| Compound | Space group | Theory | Magnetization M [μB per atom] |
|---|---|---|---|
| BaAg$_2$SiS$_4$ | I222 | r²SCAN+rVV10 | 0.00 |
| Ti2Ni-type Hf$_2$Co | - | r²SCAN | 0.00 |
| BaPb$_2$F$_6$ | I4/mmm | r²SCAN+U | 0.00 |
| Nb2CrBC2 | Cmcm | r²SCAN | 0.00 |
| CaAl$_2$Te$_4$ | I422 | r²SCAN | 0.00 |
| KBaRh$_3$PtBi$_4$ | P-1 | r²SCAN+rVV10 | 0.00 |
| CaGa$_2$AlAs$_3$ | R3m | r²SCAN+rVV10 | 0.00 |
| WGeSi | P4/nmm | r²SCAN | 0.00 |
| HgZn$_2$Se$_3$ | Cc | r²SCAN+rVV10 | 0.00 |
| Ti2PbN | P63/mmc | OFR2 | 0.00 |
| KCa$_2$Ta$_3$O$_{10}$ | P-1 | r²SCAN | 0.00 |
| KNaAgSbS$_4$ | I-4 | r²SCAN+rVV10 | 0.00 |
| Ni$_2$CuIn$_6$ | I4/mcm | r²SCAN | 0.00 |
| Cd$_{12}$Zn$_4$OTe$_{15}$ | R3m | HSEsol | 0.00 |
| SrCd$_2$Sb$_2$ | P-3m1 | r²SCAN+rVV10 | 0.00 |
| RbKCu$_2$Te$_2$ | P-3m1 | r²SCAN | 0.00 |